First-principles data

Crystal; Method; Ideal work of separation [J/m^2]; Shortest nearest-neighbour distance across the interface [angstrom]; Contact potential [eV]
I4/mmm TiAl3(001) on I4/mcm Cr5B3(001); r2SCAN+rVV10; 5.43; 2.37; -1.11